## Ga1 Mg1 Zn1 [C2/m]
r2SCAN results
perceptual lightness L*: 88
a* (CIELAB colour): -1
b* value: -3
CIELAB chroma C*: 4

## LiAgAl2Se4 [I-4]
r2SCAN results
single-crystal elastic constant C11: 67.1 GPa
single-crystal elastic constant C12: 36.4 GPa
single-crystal elastic constant C13: 41.9 GPa
single-crystal elastic constant C33: 61.6 GPa
single-crystal elastic constant C44: 27.3 GPa
single-crystal elastic constant C66: 24.3 GPa

## EuGe2-type CaSi2 [P-3m1]
r2SCAN results
silicon 3p occupation number per atom: 3.2
band center ε_3p − E<sub>F</sub> of occupied Si states: -3.89 eV

## Cu4 Mn1 Zr1 [F-43m]
r2SCAN results
ΔE<sub>f</sub>: -0.13 eV/atom